Simulation summary

When Ti2CoCsO6 (C2/m) is calculated with r²SCAN+rVV10, the heat of formation is -2.7 eV per atom.
When Zn4SI6 (R3) is calculated with r²SCAN+rVV10, the heat of formation is -0.7 eV per atom.